{"formula": "gallium monosulfide", "case": "atomically thin sheet", "xc": "r2SCAN meta-GGA", "conduction band minimum below the vacuum level [eV]": 3.70}
{"formula": "BiSbTe3", "case": "atomically thin sheet", "xc": "DFT (PBEsol)", "remark": "doubtful", "conduction band minimum below the vacuum level [eV]": 3.88}